With DFT (LDA), we obtain for HgSnS (No. 63) (at 0.5 GPa) an electronic DOS in a window of about ±0.2 eV centered on the Fermi energy of 0.105 states/eV per atom.
With DFT-r2SCAN, we obtain for VCuZn₂ (No. 123) (remark: not the ground state) an electronic DOS in a window of about ±0.2 eV centered on the Fermi energy of 0.362 states/eV per atom, an average electron speed at the Fermi level of 5.008 10⁵ m/s, a spin polarisation near the Fermi level of -67.50 % and a largest local spin magnetic moment μ_spin of 1.813 μB.
With DFT-PBEsol, we obtain for Nb5Ni2 (I4/mmm) (at 16 GPa) an electronic DOS in a window of about ±0.2 eV centered on the Fermi energy of 0.940 states/eV per atom.
Calculations on Ru₆AlSi (No. 123) with DFT-r2SCAN yield an electronic DOS in a window of about ±0.2 eV centered on the Fermi energy of 1.540 states/eV per atom.
With MGGAC, we obtain for Zn₃N₂ (No. 69) (uniaxial strain ∥ [001]: -3.6%, transverse dimensions constant) an electronic DOS in a window of about ±0.2 eV centered on the Fermi energy of 0.047 states/eV per atom.
Calculations on Ti₃Co₂Cu₂ (No. 139) (at 3 GPa) with AM05 yield an electronic DOS in a window of about ±0.2 eV centered on the Fermi energy of 0.875 states/eV per atom, a spin polarisation near the Fermi level of -25.21 % and a largest local spin magnetic moment μ_spin of 0.290 μB.
With r2SCAN+SOC, we obtain for FePdAs (P4/nmm) an electronic DOS in a window of about ±0.2 eV centered on the Fermi energy of 0.682 states/eV per atom, a largest local spin magnetic moment μ_spin of 2.883 μB and a max. abs. orbital moment on a single atom of 0.038 μB.
Calculations on Ta₇Mo (No. 139) (+1.5% (001) biaxial strain) with r2SCAN+rVV10 yield an electronic DOS in a window of about ±0.2 eV centered on the Fermi energy of 1.142 states/eV per atom.
Calculations on Ti2ZnN (P63/mmc) (+1% biaxial strain in the (0001) plane) with DFT-r2SCAN yield an electronic DOS in a window of about ±0.2 eV centered on the Fermi energy of 0.453 states/eV per atom, an E_strain of 2.504 meV/atom and an average in-plane normal stress (+ tensile, − compressive) of 3.414 GPa.
Calculations on CrFe₂ZnN (No. 123) with PBEsol+SOC yield an electronic DOS in a window of about ±0.2 eV centered on the Fermi energy of 0.931 states/eV per atom, a largest local spin magnetic moment μ_spin of 1.136 μB and a max. abs. orbital moment on a single atom of 0.017 μB.
Calculations on Mn₂IrCo₂PdGa₂ (No. 115) (+1.2% (001) biaxial strain) with DFT-PBEsol yield an electronic DOS in a window of about ±0.2 eV centered on the Fermi energy of 0.382 states/eV per atom, a spin polarisation near the Fermi level of 57.27 %, a largest local spin magnetic moment μ_spin of 3.220 μB, an E_strain of 2.232 meV/atom and an average in-plane normal stress (+ tensile, − compressive) of 2.519 GPa.
With WC, we obtain for HfNi₃Si₄ (No. 6) (-3% (010) biaxial strain) an electronic DOS in a window of about ±0.2 eV centered on the Fermi energy of 0.438 states/eV per atom.
Calculations on KRuBi2O6 (R3) (-3.6% biaxial strain in the (0001) plane) with DFT-PBEsol yield an electronic DOS in a window of about ±0.2 eV centered on the Fermi energy of 0.475 states/eV per atom, a spin polarisation near the Fermi level of -41.87 %, a largest local spin magnetic moment μ_spin of 0.792 μB and an average in-plane normal stress (+ tensile, − compressive) of -6.600 GPa.
With DFT-PBEsol, we obtain for Ir₂PtAl₃ (No. 123) (in the unit cell of Co₂PtAl₃) an electronic DOS in a window of about ±0.2 eV centered on the Fermi energy of 0.191 states/eV per atom, a Hill shear modulus of 140.2 GPa, a Hill-averaged Young's modulus of 373.1 GPa, a second-order elastic constant C11 of 607.9 GPa, a second-order elastic constant C12 of 206.5 GPa and a second-order elastic constant C13 of 318.8 GPa.
With rMS-RPBEl, we obtain for MoNi₂Ga (No. 123) an electronic DOS in a window of about ±0.2 eV centered on the Fermi energy of 0.798 states/eV per atom and an average electron speed at the Fermi level of 3.823 10⁵ m/s.
With DFT-r2SCAN, we obtain for ScHfN (No. 187) (at 7.5 GPa) an electronic DOS in a window of about ±0.2 eV centered on the Fermi energy of 0.335 states/eV per atom.